First-principles data

r2SCAN meta-GGA gives Yb3Ag2HgGe3 [Amm2] a formation enthalpy of -0.58 eV per atom.
DFT (PBEsol) predicts that VMo2 [Cmcm] has a formation enthalpy of -0.12 eV per atom.
SOGGA gives a free-standing 2D crystal of Hf2Zr2VSe10 [C2/m] (layer count 1) (remark: doubtful: it includes the strain energy of another functional's geometry) a formation enthalpy of -1.11 eV per atom.
vdW-DF3-opt2 gives Ti2RuAl3 [P63/mmc] (remark: doubtful: it includes the strain energy of another functional's geometry) a formation enthalpy of -0.45 eV per atom.
BEEF-vdW predicts that BaNi3 [R-3m] (remark: doubtful: it includes the strain energy of another functional's geometry) has a formation enthalpy of -0.04 eV per atom.
optB88-vdW predicts that Al3In5P8 [C2/m] (remark: doubtful: it includes the strain energy of another functional's geometry) has a formation enthalpy of -0.06 eV per atom.
SCAN gives V3Se2S2 [Cm] (remark: doubtful: it includes the strain energy of another functional's geometry) a formation enthalpy of -1.08 eV per atom.
HSE06 hybrid DFT gives Ca2AlF8 [C2/m] (remark: doubtful: it includes the strain energy of another functional's geometry) a formation enthalpy of -3.41 eV per atom.
HSE06 hybrid DFT predicts that MnPd2Pt2Zn3 [Pmmm] has a formation enthalpy of -0.74 eV per atom.
rVV10 predicts that Sr2CaI6 [C2/m] has a formation enthalpy of -2.03 eV per atom.
r2SCAN+rVV10 predicts that MnTe2 [P-3m1] has a formation enthalpy of -0.43 eV per atom. In the lab, MnTe2 (Pa-3) shows a formation enthalpy of -125.6 kJ/mol.
PET-MAD-S 1.6 (machine-learned potential) predicts that LaAu2Zn2 [I4/mmm] has a formation enthalpy of -0.61 eV per atom.
BEEF-vdW predicts that YWN2 [Pnma] (remark: doubtful: it includes the strain energy of another functional's geometry) has a formation enthalpy of -1.05 eV per atom.
HSE06 hybrid DFT predicts that beta′-MoO3 [P21/c] (remark: doubtful: it includes the strain energy of another functional's geometry) has a formation enthalpy of -1.87 eV per atom. Experiment gives MoO3 (orthorhombic, Pnma) a formation enthalpy of -745 kJ/mol, or -1.93 eV/atom (298 K).
r2SCAN+D3(BJ)+SOC predicts that CaBiS2Br [C2/m] (remark: doubtful: it includes the strain energy of another functional's geometry) has a formation enthalpy of -1.47 eV per atom.
r2SCAN meta-GGA predicts that NaHClBr [Cm] has a formation enthalpy of -1.21 eV per atom.
MS1 gives Hf2TaS4Se2 [P-3m1] (remark: doubtful: it includes the strain energy of another functional's geometry) a formation enthalpy of -1.32 eV per atom.
PET-MAD-S 1.6 (machine-learned potential) gives Ta2Mo2S3Se5 [Cm] (remark: doubtful: it includes the strain energy of another functional's geometry) a formation enthalpy of -0.94 eV per atom.
HSE06 hybrid DFT gives Ag2Cu3AuI8 [C2] (remark: doubtful: it includes the strain energy of another functional's geometry) a formation enthalpy of -0.32 eV per atom.
N12 gives IrRh2Ni2Al5 [R3m] (remark: doubtful: it includes the strain energy of another functional's geometry) a formation enthalpy of -0.89 eV per atom.
DFT-LDA gives Sn4PtS10 [C2/m] (remark: doubtful: it includes the strain energy of another functional's geometry) a formation enthalpy of -0.58 eV per atom.
MACE-MPA-0 (machine-learned potential) predicts that RbTl4AgO2S [P4/mmm] has a formation enthalpy of -0.46 eV per atom.
DFT (PBEsol) gives Mg2La3Pt2AuIn [Amm2] a formation enthalpy of -0.84 eV per atom.
DFT (PBEsol) predicts that Ga2NP [Pmc21] has a formation enthalpy of -0.33 eV per atom.
rSCAN gives Hf3Cu4Si2 [P-62m] (remark: doubtful: it includes the strain energy of another functional's geometry) a formation enthalpy of -0.53 eV per atom.
rVV10 predicts that a free-standing 2D crystal of ZrSn2S6 [P-31m] (layer count 1) has a formation enthalpy of -0.74 eV per atom.
PET-OMAD-S (machine-learned potential) predicts that In2GaAl2As5 [Imm2] has a formation enthalpy of -0.30 eV per atom.
MS2 predicts that RbAu3Se2 [P-3m1] (remark: doubtful: it includes the strain energy of another functional's geometry) has a formation enthalpy of -0.34 eV per atom.
PET-OMAD-S (machine-learned potential) gives ScAuAgGa [F-43m] a formation enthalpy of -0.50 eV per atom.
DFT (PBEsol) predicts that Ti2TaNbRu2Al10 [I4/mmm] has a formation enthalpy of -0.31 eV per atom.
DFT-LDA predicts that CaZrN2 [Imma] (remark: doubtful: it includes the strain energy of another functional's geometry) has a formation enthalpy of -2.05 eV per atom.
HSE06 hybrid DFT predicts that Si2Se [Cmcm] (remark: doubtful: it includes the strain energy of another functional's geometry) has a formation enthalpy of -0.20 eV per atom.